DFT results

When KGa2F7 (space group Cmmm) (on the lattice of KSc2F7) is calculated with DFT (r2SCAN), the static permittivity is 50.2.
When AgNi (space group Pm-3m) is calculated with PET-OMat-S (machine-learned potential), the shear modulus (Hill average) is 29.44 GPa, the Young's modulus (Hill average) is 82.21 GPa, the elastic constant C11 is 134.6 GPa, the elastic constant C12 is 130.6 GPa, the elastic constant C44 is 88.73 GPa and the Poisson's ratio (Hill average) is 0.396.
When InSiO₃ (space group P-31m) is calculated with DFT-PBEsol, the bulk modulus is 124 GPa.
When ZnO (space group P4₂/mnm) is calculated with DFT (r2SCAN), the theoretical smallest direct gap is 1.195 eV. In the lab, ZnO (adamantine, P63mc) shows a band gap of 3.3 eV (300 K).
When K₂ZnCl₄ (space group I4/mmm) (using the Rb₂ZnCl₄ cell parameters) is calculated with PET-OMat-S (machine-learned potential) (remark: without LO-TO splitting), the top optical phonon is 195 cm⁻¹.
We ran PET-OMat-S+D3(BJ) (machine-learned potential) on HgZn₄Se₂Te₃ (space group R3m) (+1.2% axial strain in the [11-20] direction) and found that its lowest optical phonon at the zone centre (negative if imaginary) is 17.78 cm⁻¹.
We ran DFT (r2SCAN) on Lu2Ti2O7 (space group C2/m) (+1.5% uniaxial strain along [001]) and found that its energy relative to the unstrained cell is 1.287 meV/atom and its uniaxial stress, positive in tension is 1.953 GPa.
We ran DFT-PBEsol on LaPdGaAl (space group R3m) and found that its elastic Debye temperature is 296.2 K.
When InAlPAs (space group Pmm2) is calculated with DFT-PBEsol (remark: without LO-TO splitting), the top optical phonon is 399 cm⁻¹.
When Mg₃CdHgSeTe₄ (space group Cm) is calculated with hybrid DFT (HSE06), the density is 4.916 g/cm³, the mean distance to the nearest neighbour is 2.724 Å, the lattice constant a is 23.61 Å, the lattice constant b is 4.550 Å, the lattice constant c is 6.371 Å and the β of the conventional cell is 105.7 °.
When CsI2 (space group C2/m) (-1% biaxial strain in the (100) plane) is calculated with hybrid DFT (HSE06), the theoretical smallest direct gap is 2.333 eV.
When Sc3N2 (space group R-3m) is calculated with SCAN, the density of states within about 0.2 eV of the Fermi level is 0.568 states/eV per atom.